Calculated properties

We ran rev-vdW-DF2 on the band of the in-plane vibration of H bonded to three Mo (the highest in wavenumber of 3 such; one mode per cell) at the reacting site after the step SiH3* → SiH2* + H* (earlier: SiH4 dissociates at its bond to H) on clean Mo(110) (computational cell 1.1 nm² in area) (remark: such values missed their lab check in r2SCAN+rVV10; the product may have lower forms) and found that its band position (harmonic approximation) is 888 cm⁻¹. When the C–La complex (CO–LaAl) in α-Al₂O₃ in R3̄c (charge +1, spin 1/2, about C1 symmetry, nucleus: Al with 6 O at 1.83 to 2.03 Å, 2.53 Å from the atom with the most spin) is calculated with PBEsol on HSE06 geometries (remark: this charge is never the stable one), the site spin magnetisation (Voronoi-cell integration) is 0.006 electrons. When the reaction Sn* + 4 F* + 2 H2(g) → Sn vacancy + SnH2F2(g) + 2 HF(g) at a top Sn atom (originally bonded to 6 F) on (001) SnF₄ surface (periodic surface cell, 1.65 nm² in area) is calculated with rev-vdW-DF2//r2SCAN+rVV10 (remark: r2SCAN+rVV10 missed its lab check on which materials etch), the overall energy of reaction per atom etched is 3.72 eV. When the reaction O(surface) + 2 HCl(g) → 2 Cl(surface) + H2O(g) on clean hexagonal La₂O₃(0001) surface after substitution of 3.3 O nm⁻² by 2 Cl each (periodic surface cell, 1.20 nm² in area) is calculated with HSE06//r2SCAN+rVV10 (remark: not checked against measurements; a rebuilt layer, which a real surface needn't reach), the average reaction energy from zero to this coverage is -3.10 eV and the mean differential reaction energy over the coverage step from 1.7 per nm² to this coverage is -3.66 eV. We ran optB86b-vdW on a bilayer of SnSSe (Se-Sn-S from the bottom) on ZrSe2 in AbC BcA stacking (sites lettered from the bottom, anions in capitals, strained to a common lattice) (remark: not checked against measurements; sensitive to the choice of valence shells) and found that its bilayer energy minus that of the AbC AbC stacking sequence is 20.07 meV per unit cell and its van der Waals gap (distance between facing atomic planes) is 3.100 Å. When the recoil ejection of Zn from the surface of clean wurtzite ZnO(101̄0) surface (one trajectory with 9.847 eV imparted along the outward normal to Zn lying 0.34 Å below the uppermost atom and held to the surface by 3 Zn-O bonds, 1.34 nm² surface cell at 0 K) is calculated with r2SCAN molecular dynamics, the displacement of Zn along the outward surface normal after 110.18 fs is 3.53 Å and the displacement of Zn along the outward surface normal after 146.18 fs is 4.01 Å. We ran transition-state theory with Eckart tunneling on r2SCAN-D4//ωB97X-D3(BJ) on the gas-phase ligand-exchange reaction Ni(acac)2 + SiCl₄ → Ni(acac)Cl + SiCl₃OC(CH₃)(CHC(CH₃)(O)) (acac: acetylacetonate) (remark: not checked against measurements; a ground state's spin is unsure; overstated, as the saddle lies below the reactants) and found that its common logarithm of the high-pressure limiting rate coefficient in cm³ molecule⁻¹ s⁻¹ at 100 °C is -16.9, its common logarithm of the high-pressure limiting rate coefficient in cm³ molecule⁻¹ s⁻¹ at 200 °C is -16.7, its common logarithm of the high-pressure limiting rate coefficient in cm³ molecule⁻¹ s⁻¹ at 300 °C is -16.5 and its common logarithm of the high-pressure limiting rate coefficient in cm³ molecule⁻¹ s⁻¹ at 400 °C is -16.4. When the etch step H(g) → H (on the site's neighbour Ge), with the surface's Ge-Ge parted (the first reaction of H• near the Ge-Ge back bond of (*Ge)(*Si)GeH2; once the site has reacted with 1 H2) on Si₀.₅Ge₀.₅(100)-(2×1):H (one H per dimer atom) (near the site: one Ge that starts bonded to Si at 2.39, Ge at 2.43, Ge at 2.44 and Ge at 2.45 Å, 1.22 nm² cell) is calculated with HSE06-D3(BJ)//r2SCAN+rVV10 with a ωB97M-V cluster correction (remark: not checked against measurements; one random arrangement of the alloy), the reaction energy from separated reactants to product is -0.86 eV.